Simulation summary

We ran HSE06 ΔSCF on r2SCAN+rVV10 geometries on a C atom (in a molecule with no bond to the surface; bonded to N and 2 C; C-N 1.37 Å, C-C 1.40 to 1.41 Å) of intact adsorbed benzotriazole on a-SiO2 (4.1 OH/nm²) (0.69 nm⁻² coverage) (remark: its lab check passed, but had no case like this; one small patch, and a learned potential made the glass; the surface is metastable, as it has a lower form) and found that its C 1s core-electron binding energy (CEBE) from the adsorbate-free substrate's vacuum level on a scale anchored to one measured line is 291.20 eV.

We ran optB88-vdW//r2SCAN+rVV10 on Mo(C6H6)2 adsorbed on a full inhibitor layer of acetylacetone (enol) (bound by Hacac → C5H7O2* + ½ H2; 3.4 per nm²) on clean TiN(100) surface (supercell area of 1.78 nm²) (remark: not checked against measurements; a structure isn't fully relaxed; its electronic state is in doubt) and found that its molecular adsorption energy (negative if bound) is -0.74 eV.

When the gas-phase dissociative electron attachment e⁻ + SiHEt → SiH⁻ + C2H5 is calculated with PBE0-D3(BJ)//ωB97X-D3(BJ) (remark: not checked against measurements), the 0 K thermochemical threshold energy is 1.53 eV.

We ran rev-vdW-DF2 on adsorbed SiF2 on Ru(0001) (remark: this method missed its lab check on binding energies) and found that its adsorption Gibbs free energy ΔG_ads(T, p) at T = 200 °C and p = 10 Pa, harmonic approximation is -1.49 eV, its adsorption Gibbs free energy ΔG_ads(T, p) at T = 300 °C and p = 10 Pa, harmonic approximation is -1.24 eV and its adsorption Gibbs free energy ΔG_ads(T, p) at T = 400 °C and p = 10 Pa, harmonic approximation is -0.99 eV.

We ran r2SCAN meta-GGA on the V_As-Si_Ga associate in zinc-blende AsGa (F-43m) (net charge 0 e) (remark: such values missed their lab check, which had only other elements; one k-point can split like atoms by about 0.3 eV) and found that its initial-state Ga 2p core-level binding energy shift relative to the pristine crystal for an atom 5.8 Å from the defect center is -0.19 eV.

We ran r2SCAN with HSE06 band edges on the Be_Si defect in α-N4Si3 (substitutional on Wyckoff letter c (multiplicity 6), nitrogen coordination number 4, mean neighbour distance 1.73 Å) (remark: the host's gap may be too narrow) and found that its E(0/-1) - E_VBM is 0.99 eV, its E_CBM - E(0/-1) is 5.14 eV, its E(-1/-2) - E_VBM is 1.86 eV and its E_CBM - E(-1/-2) is 4.27 eV.

When gaseous SiEt3 (name: triethylsilicon) is calculated with CCSD(T)//ωB97X-D3(BJ) (remark: not checked against measurements), the ionisation energy (vertical) is 7.07 eV, the adiabatic ionisation potential (AIP) is 6.05 eV, the electron affinity (vertical) is 0.42 eV and the vertical detachment energy (VDE) of the anion is 1.56 eV.

We ran r2SCAN meta-GGA on the C_Al defect in α-Al2O3 (R-3c) (charge +1, atom: O with 3 Al at 1.76 to 1.87 Å, 2.8 Å from the defect) and found that its QTAIM atomic charge of O in the ground state is -1.64 e and its Bader charge difference Δq of O (defective minus pristine crystal) is 0.03 e.

We ran scalar-relativistic ωB97M-V on a pair of neutral Ti and Ag atoms in vacuum (lowest-lying state found, measured from the free-atom dissociation limit) (remark: not checked against measurements) and found that its E_int at R = 2 Å is 1.114 eV, its E_int at R = 2.2 Å is -0.265 eV and its E_int at R = 2.4 Å is -0.897 eV.

We ran PBE0-D3(BJ)//ωB97X-D3(BJ) on the gas-phase dissociative ionization e⁻ + RhOI → RhI + O⁺ + 2 e⁻ (remark: not checked against measurements) and found that its 0 K thermochemical threshold energy is 17.46 eV.

When antipolar orthorhombic Pbca HfO2 with an iron cation fraction of 6.25% and a compensating oxygen-vacancy concentration of 1.56% of O sites (cell and ions relaxed to zero stress, single Hf30Fe2O63 SQS cell) is calculated with r2SCAN meta-GGA (remark: not checked against measurements), the pseudocubic short-axis length is 5.001 Å, the second-longest pseudocubic lattice parameter is 5.065 Å and the pseudocubic long-axis length is 5.212 Å.

We ran B2GP-PLYP-D3(BJ)//ωB97X-D3(BJ) on the gas-phase ion-pair formation e⁻ + MgCl(OiPr) → MgCl⁻ + OiPr⁺ (rearranged) + e⁻ (remark: not checked against measurements) and found that its 0 K thermochemical threshold energy is 8.23 eV.

We ran HSE06 on r2SCAN+rVV10 geometries on fluorine substituted on the oxygen site at the 180° domain wall on (010) in ferroelectric Pca2_1 Hf0.5Zr0.5O2 (opposite sign of tetragonal distortion in the two domains, no polar-layer offset, local Pbca structure, cations layered along [001], defect of charge +1 at fractional coordinates (0.25, 0.75, 0.25) of the paraelectric parent, 3-coordinated oxygen site, wall area 53 Å² per defect, oxygen crosses the cation plane as the wall moves) (remark: not checked against measurements) and found that its energy barrier for moving the defect-free domain wall over the same wall area is 0.849 eV.

We ran r2SCAN+rVV10//rev-vdW-DF2 on HBr* dissociation to Br* + H* over the Si-terminated C54-TiSi2(111) slab (remark: not checked against measurements) and found that its reaction energy E_rxn, non-interacting separate adsorbates is -1.27 eV.

We ran r2SCAN+rVV10 on antipolar orthorhombic (Pbca) HfO2 with La on 12.5% of the cation sites and Nb on 12.5% of the cation sites (stress-free, one quasi-random Hf24La4Nb4O64 cell) and found that its average volume per cation is 34.10 Å³.

We ran ωB97X-D3(BJ) on gaseous MoBr2(CO) (name: dibromo(carbonyl)molybdenum) and found that its Hirshfeld partial charge on molybdenum is 0.47 e, its Hirshfeld charge per Br atom is -0.26 e, its Hirshfeld (stockholder) charge of bound CO is 0.06 e, its Hirshfeld Nα − Nβ for the Mo atom is 3.24, its Hirshfeld spin density on each bromine atom is 0.18 and its Hirshfeld spin density on the CO ligand is 0.40.

When an extra H atom in amorphous Ti35Si22N43 (mean over cells) is calculated with r2SCAN meta-GGA (remark: not checked against measurements; a learned potential made the glass), the zero-point correction to the solution energy at the most stable site (from H2 gas) is 0.07 eV, the zero-point correction to the activation energy of permeation (from H2 gas) is -0.01 eV and the zero-point correction to the activation energy of diffusion is -0.08 eV.

We ran PBEsol on rescaled r2SCAN geometries on a suspended (100)-oriented film, 0.75 nm in thickness, of AlRu (Pm-3m) (conduction along [010] at 300 K, ordered array of 5.6 chlorine adatoms per nm² on the upper face of 5 atomic layers ending in aluminum on both sides) (remark: not checked against measurements) and found that its G_ball/W is 5.92 G₀/nm, its ballistic conductance per unit cross-sectional area is 0.616 ×10¹⁵ S/m², its area-normalized ballistic conductance relative to bulk is 0.481, its CRTA conductivity divided by the bulk value at identical τ is 0.440 and its ballistic conductance normalised by that of the bare film for the same transport direction is 1.21.

We ran PBE0-D3(BJ)//ωB97X-D3(BJ) on the gas-phase dissociation GaCl(NEt2) → GaCl + NEt2 (remark: not checked against measurements) and found that its bond dissociation energy at 0 K is 0.80 eV.

When gaseous NH2OH (name: hydroxylamine) is calculated with binary-encounter-Bethe (BEB) theory on Hartree-Fock orbitals with an ωB97M-V threshold (remark: not checked against measurements), the σ_ion (total, electron impact, 12 eV) is 0.115 Å², the σ_ion (total, electron impact, 15 eV) is 0.454 Å², the σ_ion (total, electron impact, 20 eV) is 1.17 Å², the σ_ion (total, electron impact, 30 eV) is 2.55 Å², the σ_ion (total, electron impact, 50 eV) is 3.91 Å² and the σ_ion (total, electron impact, 70 eV) is 4.37 Å².

When a substrate-free Hf0.5Zr0.5O2 film 6 cation layers thick, cut parallel to the (100) plane of the monoclinic P21/c crystal (Hf and Zr ordered on alternate planes, 2 peroxide-forming O added to each side of the 27 Å² slab cell) is calculated with r2SCAN+rVV10 (remark: not checked against measurements), the average metal–oxygen bond distance for surface O bonded to 4 cations is 2.19 Å, the mean net Bader charge of surface O coordinated to 4 metal atoms is -1.35 e, the mean bond length of peroxide O bound to 1 cation (at the surface) is 1.97 Å, the mean Bader charge of peroxide O bound to 1 cation (at the surface) is -0.59 e, the mean bond length of peroxide O bound to 2 cations (at the surface) is 2.15 Å and the mean Bader charge of peroxide O bound to 2 cations (at the surface) is -0.65 e.

We ran LAK on r2SCAN geometries on an O atom (bonded to 1 In, 2 Ga and 1 Zn; 3.41 Å from the defect) at interstitial H (charge +1; as a hydroxyl; nearest metals Zn at 2.5 Å, In at 2.6 Å, Zn at 2.6 Å, Ga at 2.7 Å and Zn at 2.9 Å) in amorphous InGaZnO4 of low density (5.53 g/cm³) (remark: such values missed their lab check; a learned potential made the glass; the structure isn't a minimum in HSE06; includes a lasting rearrangement of the glass) and found that its C_Q(¹⁷O) is 2.03 MHz.

When one Ar atom on free-standing monolayer h-BN with a triangular nine-atom hole (six B and three N) whose 9 rim atoms each carry one H is calculated with transition-state theory on HSE06-D3(BJ) on r2SCAN+rVV10 geometries (remark: not checked against measurements; rough, by a factor of ten or more; no tunnelling), the common logarithm of the passage rate in s⁻¹ through one opening from gas at 1 bar and 25 °C is 4.4 and the common logarithm of the passage rate in s⁻¹ through one opening from gas at 1 bar and 400 °C is 5.7.

When a Cl atom (in AlCl; bonded to Al) of reacted AlCl3 (split into AlCl (on W) and 2 × Cl (on W)) on uncovered (110) face of tungsten (0.88 nm⁻² coverage) is calculated with r2SCAN on r2SCAN+rVV10 geometries (remark: other products may be lower), the Q_Bader of Cl (ground state) is -0.82 e.